* a-InGaZnO (In:Ga:Zn = 3:2:1), In atom (bonded to 6 O at 2.14 to 2.34 Å), defect-free, melt-quenched sample 6: LAK on r²SCAN geometries (remark: such values missed their lab check, which had only other elements; a learned potential made the glass) C_Q (e²qQ/h) of ¹¹⁵In 141 MHz
* clean monoclinic ZrO₂(-111) surface, surface Zr atom (bonded to 6 O, and to Cl of the adsorbate; 1.3 Å below the adsorbate-free surface's top heavy atom; one of 4 alike) beside reacted PCl3 (split into Cl2P (on O and Zr) and Cl (on Zr)), adsorbed at an areal density of 0.75/nm²: PBEsol ΔSCF on r²SCAN+rVV10 geometries (remark: its lab check passed, but had no case like this; other products may be lower; less sure for a transition metal in a compound) Zr 3d5/2 binding energy shift relative to the substrate peak 0.07 eV
* a shorted capacitor of polar (Pca21) ZrO2 (001) between Ta-ended TaN(111) electrodes, 8 cation planes thick, rock-salt TaN strained to fit the film, abrupt single-domain model, polarization counted from cubic fluorite: PBEsol with a finer k-mesh on r²SCAN+rVV10 geometries (remark: the same calculation in r2SCAN+rVV10 missed its lab check; an electrode reconstructed; includes any change in the interface's bonding) electron barrier with polarization pointing away from the electrode minus that with it pointing toward the electrode -0.70 eV
* a-InGaZnO (In:Ga:Zn = 2:3:1), Ga atom (bonded to 4 O at 1.81 to 1.90 Å), defect-free, melt-quenched sample 7: LAK on r²SCAN geometries (remark: such values missed their lab check; a learned potential made the glass) ⁷¹Ga C_Q -20.8 MHz
* 4H-SiC(000-1) surface with every top-layer C capped by one H, after 12.2 H per nm² are exchanged for F, removal of one surface atom as SiF4(g), cell area 0.98 nm²: RPBE//r²SCAN+rVV10 (remark: not checked against measurements; a rebuilt layer, which a real surface needn't reach; an upper bound; its electronic state is in doubt; on the hexagonally stacked one of this polytype's two terraces) energy of removal at the most favourable site found, using surface ligands where any are needed 7.10 eV
* amorphous Ga-Zn oxide (Ga:Zn = 1:1), O atom (bonded to 2 Ga and 1 Zn; 2.41 Å from the defect) at interstitial H (charge -1; as H on metal; nearest metals Zn at 1.7 Å, Ga at 1.8 Å, Zn at 2.6 Å, Ga at 2.7 Å and Zn at 2.7 Å): LAK on r²SCAN geometries (remark: such values missed their lab check; a learned potential made the glass; usually not the lowest form at this charge) nuclear quadrupole coupling constant C_Q of ¹⁷O 4.89 MHz
* Pd substituting for one Si atom in the outermost layer of the Ru/Si-terminated CsCl-type RuSi(110) surface: rev-vdW-DF2 (remark: this method missed its lab check on pure metals) Pd_Si defect formation energy with chemical potentials from solid Pd and solid Si 1.41 eV, solute segregation energy (zero at the corresponding site 4.2 Å deep, negative where this site is more stable) -0.84 eV
* amorphous ZrF4, reaction ZrBr3* + F* → Zr vacancy + ZrFBr3(g) at a top Zr atom (originally bonded to 6 F), 1.39 nm² cell: RPBE//r²SCAN+rVV10 (remark: not checked against measurements; a state may be metastable; one site of one small amorphous model) energy change on desorption of the etch product 0.00 eV
* a-InGaZnO (In:Ga:Zn = 1:1:2), O atom (bonded to 1 In, 1 Ga and 1 Zn; 3.65 Å from the defect) at an O vacancy (charge +2; the missing O was bonded to 2 In and 1 Ga; nearest metals In at 2.3 Å, In at 2.3 Å, Ga at 3.2 Å, Ga at 3.3 Å and Ga at 3.3 Å): HSE06 on r²SCAN geometries (remark: such values missed their lab check; a learned potential made the glass; includes a lasting rearrangement of the glass) nuclear quadrupole coupling constant C_Q of ¹⁷O 4.04 MHz
* a-GaZnO (Ga:Zn = 1:5), Zn atom (bonded to 4 O; 2.88 Å from the defect) at interstitial H (charge -1; as a hydroxyl; nearest metals Zn at 2.5 Å, Zn at 2.5 Å, Zn at 2.6 Å, Zn at 2.6 Å and Zn at 2.9 Å): HSE06 on r²SCAN geometries (remark: such values missed their lab check; a learned potential made the glass; it may ionize in a larger cell; metals trap two of the electrons, and in HSE06 such forms are almost never as stable as charge +1; includes a lasting rearrangement of the glass) C_Q (e²qQ/h) of ⁶⁷Zn -8.0 MHz
* gas-phase protonolysis SnCl₂ + (CH₃)₂NNH₂ → Sn(CH₃N(CH₃)NH)Cl + HCl: ωB97X-D3(BJ) d(Sn–N) of the new bond in the first product 2.00 Å, Mayer's bond order for the new tin-nitrogen bond in the first-listed product 1.05, net atomic charge of Sn in the first product by Hirshfeld partitioning 0.42 e, interatomic distance R(H-Cl) of the newly created bond in the second product 1.28 Å, Mayer's bond order for the new hydrogen-chlorine bond in the second-listed product 0.99
* RuO₄ adsorbed on bare hexagonal La₂O₃(0001), molecularly adsorbed at 0.83 per nm²: r²SCAN+rVV10 (remark: not checked against measurements) adsorption energy (negative if bound) -1.29 eV
* one Ag atom incorporated in the a-SiC:H network with 42% H, defect charge +1, ensemble average over cells: r²SCAN (remark: the glass is a bond-switching model) total magnetization at the starting point of the migration path 0.0 μB, distance from Ag to its nearest atom at the start of migration 1.90 Å, deformation energy of the glass, initial site of the hop 0.27 eV
* CHCHC surface species on a Mo₅Si₃(110) slab with silicon termination: RPBE//rev-vdW-DF2 (remark: the same calculation in rev-vdW-DF2 missed its lab check) formation energy relative to CH₄(g) and H₂(g) 4.63 eV
* a-GaZnO (Ga:Zn = 2:1), Zn atom (bonded to 4 O; 3.71 Å from the defect) at an O vacancy holding one H (charge -1; as H on metal; the missing O was bonded to 3 Ga; nearest metals Ga at 1.2 Å, Ga at 1.8 Å, Ga at 2.8 Å, Ga at 2.9 Å and Zn at 3.5 Å): r²SCAN (remark: such values missed their lab check; a learned potential made the glass; metals trap two of the electrons; the sign means little, as η is near 1) C_Q (e²qQ/h) of ⁶⁷Zn 27.3 MHz, electric field gradient asymmetry parameter 0.99
* β-Si₃N₄ (0001) with surface densities of 6.0 nm⁻² for OH and 6.0 nm⁻² for NH, surface O atom (bonded to Si, and to Mo of the adsorbate; accepting an H bond from N; level with the adsorbate-free surface's top heavy atom) beside intact adsorbed MoF6, adsorbed at an areal density of 0.67/nm²: r²SCAN+rVV10 (remark: the surface is metastable, as it has a lower form; a bond of the surface opens) O-Si bond distance 1.63 Å, surface–adsorbate O–Mo bond length 1.90 Å, H-bond distance as acceptor, measured to the H on the donor N 1.87 Å